First-principles data

HSE06 at r2SCAN's lattice gives Ti$_\text{Hf}$–P$_\text{Si}$ in hafnium(IV) silicate (#141) (charge +1, C2v symmetry) a mean P–O distance (defect P to 4 O neighbours) of 1.539 angstrom.